* trigonal Al₄As₃Sb (No. 156): SG4 harmonic mean of the directional hole effective masses 0.260 mₑ, G_VRH 33.36 GPa, Hill-averaged Young's modulus 85.91 GPa, C11 116.5 GPa, C12 47.07 GPa
* Lu2Pb2O7 (Fd-3m): r2SCAN crystallographic density Dx 9.889 g/cm3, mean nearest-neighbour (NN) spacing 2.187 Å, a 10.56 Å, ⟨dNN⟩ (Pb site, 6-fold coordination) 2.150 Å